First-principles data

Crystal	Space group	System	Functional	Remark	Result
wurtzite-structure AlN containing 16.7 at.% magnesium and 16.7 at.% silicon relative to total cations	-	(0001) film, in-plane biaxial strain 0%, a single quasi-random Al₃₂Mg₈Si₈N₄₈ configuration	r²SCAN+rVV10	-	mean net Bader charge of Al 2.50 e; mean net Bader charge of Mg 1.69 e; mean net Bader charge of Si 3.15 e; mean net Bader charge of N -2.47 e
amorphous In-Ga-Zn oxide (In:Ga:Zn = 1:1:2)	-	Ga atom (bonded to 4 O; 3.60 Å from the defect) at interstitial H (charge -1; as a hydroxyl; nearest metals Ga at 2.4 Å, In at 2.6 Å, Zn at 2.9 Å, Ga at 3.1 Å and Ga at 3.3 Å)	LAK on r²SCAN geometries	such values missed their lab check; a learned potential made the glass; metals trap two of the electrons, and in HSE06 such forms are almost never as stable as charge +1; includes a lasting rearrangement of the glass; the sign means little, as η is near 1	gallium-71 quadrupolar coupling C_Q -19.4 MHz
gaseous RuH(PF3)4	-	name: hydridotetrakis(trifluorophosphine)ruthenium	ωB97X-D3(BJ)	-	θ_max(P–Ru–P) 154 degrees
bare Ir(111)	-	reacted SiH3(NEt2) (split into C4H10NSi (on Ir) and 3 × H (on Ir)), coverage 0.98 per nm²	r²SCAN on r²SCAN+rVV10 geometries	other products may be lower	surface work function in the presence of the adsorbate 4.32 eV
reduced-density amorphous InGaZnO₄ (ρ = 5.53 g cm⁻³)	-	In atom (neighbours O at 2.05, 2.07, 2.13, 2.13 and 2.17 Å; nearest metal Ga at 2.94 Å; 2.67 Å from the defect) at interstitial H (charge +1; as a hydroxyl; nearest metals In at 2.6 Å, In at 2.7 Å, Zn at 2.8 Å, Zn at 3.0 Å and In at 3.1 Å)	LAK on r²SCAN geometries	such values missed their lab check, which had only other elements; a learned potential made the glass	C_Q(¹¹⁵In) 218 MHz; EFG tensor asymmetry 0.30
beta-silicon nitride	-	Si-site Fe (FeSi), charge -1, spin 5/2, about Cs symmetry, nucleus: Si with 4 N at 1.68 to 1.75 Å, 3.01 Å from the atom with the most spin, mean of 3 alike	DD-PBE0 on HSE06 geometries	-	site spin magnetisation (Voronoi-cell integration) 0.015 electrons
Si	Fd-3m	ordered alloy with Sn on 1 of 16 Si sites, neutral Si15Sn cell of symmetry F-43m	r2SCAN	-	average lattice parameter a referred to the host unit cell 5.510 Å; solute-induced change in volume ΔV per atom of tin, referenced to the pure matrix 12.7 Å³
gaseous OsH⁻	-	triplet, anion of: osmium monohydride	ωB97X-D3(BJ)	a ground state's spin is unsure	q_Hirshfeld(Os) -0.83 e; q_Hirshfeld(H) -0.17 e; Hirshfeld spin density on Os 2.02; Hirshfeld spin density on H -0.02
a-InZnO (In:Zn = 5:1)	-	O atom (bonded to 3 In; 1.88 Å from the defect) at interstitial H (charge +1; as a hydroxyl; nearest metals In at 2.6 Å, In at 2.7 Å, In at 2.9 Å, In at 3.0 Å and In at 3.2 Å)	LAK on r²SCAN geometries	such values missed their lab check; a learned potential made the glass	¹⁷O quadrupole coupling constant (C_Q) -2.77 MHz
organosilicate glass (SiCOH) with CH2 as a quarter of its bridges (modelled as Si32C16O48H32)	-	reaction Si-C + HCl → Si-Cl + H-C of one molecule with one Si-C bond, at one 1.84 Å bond picked as typical, with the attacked Si bonded to 3 O and 1 C, and the leaving C to 2 H and 2 Si at angles of 105°, 106° and 132° to the bond	r²SCAN+rVV10	this method missed its lab check on reaction energies; the glass is a bond-switching model	ΔE_rxn (vs. free molecule + empty glass, negative = favourable) 0.47 eV
gas-phase protolysis CuCl + (CH3)3CNH2 → Cu((CH3)3CNH) + HCl	-	-	PBE0-D3(BJ)//ωB97X-D3(BJ)	the same calculation in ωB97M-V missed its lab check on transition metals' reaction enthalpies	Δ_rH(298 K) 135.5 kJ mol⁻¹
gas-phase reaction Ru(acnac)2 → Ru(acnac) + acnac	-	acnac: 4-methylamino-3-penten-2-onato	a collision-limit estimate on ωB97M(2)//PBE0-D3(BJ)	not checked against measurements	log10 of the upper-bound first-order rate constant (s⁻¹) in the high-pressure limit at 200 °C -28.0; log10 of the upper-bound first-order rate constant (s⁻¹) in the high-pressure limit at 300 °C -19.3; log10 of the upper-bound first-order rate constant (s⁻¹) in the high-pressure limit at 400 °C -13.2